crystal & space group & system & functional & formation energy from the elements [eV per atom] \\
\hline
I2P2PbSb2 & #160 & - & DFT-PBE & 0.09 \\
ordered Al0.5In0.5N & #10 & ordering with P2/m symmetry, 56% of pairs unlike & DFT-PBEsol & -0.46 \\